Computed values

We ran DFT-PBEsol on Mn substituting for Si at the Σ11 (113)[1-10] symmetric tilt grain boundary in fluorite CoSi2 (one solute atom per 0.94 nm²) (remark: not checked against measurements) and found that its solute segregation energy to the energetically preferred site from a substitutional site in bulk CoSi$_{2}$ (negative if bound) is -0.22 eV.